Calculated properties

r2SCAN+rVV10 predicts that one Mo atom on free-standing monolayer 1H-MoS2 with O in place of one S of the upper face (at its deepest site) has a Hirshfeld spin moment of Mo of 0.00 μB and a total magnetic moment of 0 μB.